DFT results

MnCrTa4 (P4/mmm, no. 123); r2SCAN; density of states within about 0.4 eV of the Fermi level: 0.722 states/eV per atom